DFT results

## YHOS [No. 11]
DFT-r2SCAN results
average bond length from Y to its 3 closest atoms: 2.351 Å